{"formula": "TiVO4", "sg": "#119", "case": "Imm2 starting structure", "xc": "PET-OMat-S (machine-learned potential)", "E − E(P-421m) [meV/atom]": 6.84}
{"formula": "hexagonal WO3", "sg": "#191", "xc": "DFT (PBE)", "E − E(P-421m) [meV/atom]": 30.23}